Simulation summary

Formula & Space group & Functional & Result \\
\hline
Ca$_{8}$Ir$_{2}$Sn & No. 5 & r2SCAN meta-GGA & resistivity × MFP, worst axis 62.5 ×10⁻¹⁶ Ω m² \\
TmS (thulium monosulfide) & No. 225 & r2SCAN meta-GGA & interband imaginary permittivity ε″ at 0.5 eV 5.8; interband imaginary permittivity ε″ at 0.75 eV 2.5; interband imaginary permittivity ε″ at 1 eV 1.7; interband imaginary permittivity ε″ at 1.25 eV 1.6; interband imaginary permittivity ε″ at 1.5 eV 1.4; interband imaginary permittivity ε″ at 2 eV 1.2 \\
K3Sc3SnSe8 & R-3m & r²SCAN+rVV10 & convex hull distance ΔE$_{hull}$ 10 meV atom⁻¹; atomization energy per atom 4.29 eV atom⁻¹; crystal density 4.07 g/cm3; SOC-corrected formation energy -1.590 eV atom⁻¹ \\
BaRuAl$_{3}$ & No. 221 & r2SCAN meta-GGA & average Bader volume of Ba 27.1 Å^3; average Bader volume of Ru 42.8 Å^3; average Bader volume of Al 14.2 Å^3 \\
Ti$_{2}$MoAl$_{2}$ & No. 12 & r2SCAN meta-GGA & electronic DOS at the Fermi energy 0.66 per eV per atom \\
Cl6 K3 Rh1 & P21/c & r²SCAN+SOC & valence-band spin-splitting energy 0.00 meV; valence-band spin-splitting strength α$_{v}$ 0.00 eV Å; conduction-band spin splitting 0.00 meV; conduction band spin splitting parameter α$_{c}$ 0.00 eV Å \\
MoRhPdPt & No. 99 & r2SCAN meta-GGA & DOS at the Fermi level (SOC included) 0.76 per eV per atom \\
Y$_{6}$Fe$_{2}$Cu & No. 71 & r2SCAN meta-GGA & yttrium 4d density of states at the Fermi energy per eV per yttrium atom 0.99; iron 3d density of states at the Fermi energy per eV per iron atom 0.67; copper 3d density of states at the Fermi energy per eV per copper atom 0.16 \\
Ag$_{4}$S$_{2}$F$_{3}$ & No. 15 & HSE06 hybrid DFT & calculated E$_{g}$ 0.0 eV \\
Tl$_{3}$Mn$_{2}$PdCl$_{9}$ & No. 164 & HSE06 hybrid DFT & maximum absolute site-projected moment within Mn spheres 4.37 μ_B; maximum absolute site-projected moment within Pd spheres 1.21 μ_B \\
C$_{14}$H$_{19}$BrO$_{4}$ & No. 4 & r²SCAN+rVV10 & electron DOS effective mass 6.4 m0; N$_{c}$ at 300 K 4.1e+20 cm^-3; energy separation between the two lowest conduction bands 0.00 eV; valence-band hole effective mass 4.3 m0; hole density-of-states effective mass 12 m0; effective valence band density of states (300 K) 1e+21 cm^-3 \\
CaYbInSe$_{4}$ & No. 62 & r²SCAN+rVV10 & average volume per atom 29 Å^3/atom \\